Computed values

Ti2SrBaO6 [Pmm2], 2:2 superlattice | PBEsol (remark: doubtful) | direction-averaged hole mass m_h (harmonic mean) 1.259 m_0